At the r2SCAN+rVV10 level, AgNbOF4 (C2) shows an E_form of -2.7 eV atom⁻¹.
At the r2SCAN+rVV10 level, BiCa2Br (No. 166) shows an E_form of -1.5 eV atom⁻¹.
At the r2SCAN meta-GGA level, Ba5Nb2O10 (Cmc21) shows an E_form of -3.1 eV atom⁻¹.
According to r2SCAN meta-GGA, Np3Ge5Si2 (No. 65) has an E_form of -0.4 eV atom⁻¹.
At the r2SCAN meta-GGA level, NaNi3O6 (C2/m) shows an E_form of -1.2 eV atom⁻¹.
At the r2SCAN meta-GGA level, BaB4O7 (No. 18) shows an E_form of -2.8 eV atom⁻¹.
At the r2SCAN+rVV10 level, FeSbS (P21/c) shows an E_form of -0.3 eV atom⁻¹.
At the r2SCAN+rVV10 level, VPbO3Cl (No. 12) shows an E_form of -2.1 eV atom⁻¹.
According to r2SCAN meta-GGA, Ir3KB2 (No. 191) (no spin) has an E_form of -0.2 eV atom⁻¹.
At the r2SCAN meta-GGA level, K2SiF6 (No. 166) shows an E_form of -3.4 eV atom⁻¹. In experiments on K2SiF6 (Fm-3m), the formation enthalpy is -2956 kJ/mol (298 K).
According to r2SCAN meta-GGA, Li3AlSiO5 (Pna21) has an E_form of -2.8 eV atom⁻¹.
According to r2SCAN+rVV10, PbLi2F6 (No. 136) has an E_form of -2.7 eV atom⁻¹.
According to r2SCAN meta-GGA, AcTe (No. 225) has an E_form of -1.8 eV atom⁻¹.
At the r2SCAN meta-GGA level, Na2ThP2 (P63/mmc) shows an E_form of -0.9 eV atom⁻¹.
At the r2SCAN+rVV10 level, TiLi2TeO6 (No. 34) shows an E_form of -2.2 eV atom⁻¹.
According to r2SCAN meta-GGA, HgHF13As2 (No. 14) has an E_form of -2.1 eV atom⁻¹.
According to r2SCAN meta-GGA, In2YNaBr6 (No. 14) has an E_form of -1.5 eV atom⁻¹.
According to r2SCAN+rVV10, Al2GeSiSe6 (P1) has an E_form of -0.6 eV atom⁻¹.
At the r2SCAN meta-GGA level, SnIrMg (No. 216) shows an E_form of -0.4 eV atom⁻¹.
At the r2SCAN+rVV10 level, HfNa2I6 (No. 148) shows an E_form of -1.2 eV atom⁻¹.
According to r2SCAN meta-GGA, Al2CuNi (No. 123) has an E_form of -0.5 eV atom⁻¹.
According to r2SCAN meta-GGA, SrSiF6 (No. 166) has an E_form of -3.8 eV atom⁻¹.
According to DFT (PBEsol), Ag2MgBr4 (Fd-3m) has an E_form of -0.7 eV atom⁻¹.
At the r2SCAN meta-GGA level, Be3Ir2Rh2 (No. 139) shows an E_form of -0.5 eV atom⁻¹.